| compound | symmetry | method | quadrupole coupling size (Ge) [MHz] | highest NQR line (Ge) [MHz] |
|---|---|---|---|---|
| strontium orthogermanate | I4/mmm, no. 139 | DFT (r2SCAN) | 35.6 | 5.93 |